Calculated properties

Hf7TiSn8F48 (Fm-3m), element: F | GIPAW in r²SCAN-L, on the structure from r²SCAN0 | mean shift of ¹⁹F -11 ppm | largest span of ¹⁹F's shielding 508 ppm